Calculated properties

formula	symmetry	functional	remark	net spin moment [μB/atom]
SiSe	C2/m	r²SCAN+rVV10	-	0.00
Li2HfMoO6 (lithium hafnium molybdenum oxide)	R3	DFT-r2SCAN	-	0.00
ScZn4Ba3LiSi4TeO20	C2	DFT-r2SCAN	-	0.00
Mg3MoO6 (magnesium molybdenum oxide)	R-3	r²SCAN+U	-	0.00
YbIrSb (ytterbium iridium antimonide)	Pnma	DFT-r2SCAN	the magnetic order is undecided	0.09
Sc2SiTe	R-3m	r²SCAN+rVV10	-	0.00
SrNi4O8 (strontium nickel oxide)	R-3m	r²SCAN+U+rVV10	-	0.00
Fe3Rh4Ge (iron rhodium germanide)	Im-3m	DFT-r2SCAN	-	0.00
Ba-Ca-Pb compound BaCaPb	Pnma	DFT-r2SCAN	-	0.00
Ga7Gd24SbO48	Cm	DFT-r2SCAN	the magnetic order is undecided	0.00
MgAl2Si2 (magnesium aluminum silicide)	P-3m1	DFT-r2SCAN	-	0.00
Sr9Sn3O2 (strontium tin oxide)	P4/mmm	r²SCAN+rVV10	-	0.00